DFT results

Crystal, Space group, Theory, R(450 nm) [%], R(550 nm) [%], R(633 nm) [%], R(650 nm) [%]
orthorhombic LaRuZn4, #65, DFT (r2SCAN), 52, 50, 46, 45
orthorhombic CuGe3P4, #31, DFT (r2SCAN), 46, 42, 38, 37
monoclinic GeLa6S3Se2, #12, r2SCAN+rVV10, 22, 25, 30, 31
tetragonal Au6Zn, #123, DFT (r2SCAN), 51, 70, 80, 82
orthorhombic NiSn8Y4, #25, DFT (r2SCAN), 51, 53, 55, 55
tetragonal Ga5LaSc4, #123, DFT (r2SCAN), 58, 58, 58, 59
Sr2Ca3Ag2, C2/m, DFT (r2SCAN), 63, 75, 75, 75
orthorhombic IrLa2PtZn4, #38, DFT (r2SCAN), 51, 52, 51, 52